The (10-10) facet of ruthenium (11.6 Å film) was studied in EAM (force field), where its γ_surf equals 2.93 J/m2.